formula & space group & system & method & shortest distance from B to the nearest B [Å] & shortest distance from B to the nearest Si [Å] & shortest distance from B to the nearest Ni [Å] & shortest distance from Si to the nearest Si [Å] & shortest distance from Si to the nearest Ni [Å] & shortest distance from Ni to the nearest Ni [Å] \\
\hline
nickel monosilicide & Pnma, #62 & B randomly substituted for Si, 6% of Si sites, equivalent to 3.1 per 100 total lattice sites & PBEsol & 2.61 & 2.44 & 2.04 & 2.55 & 2.23 & 2.46 \\